DFT results

Au3Cs3Sb2 (R-3m), temperature: 600, carriers: holes, doping: 19
functional: derived from strained cells' stresses (r2SCAN+rVV10)
P-wave velocity VP: 2.1 km/s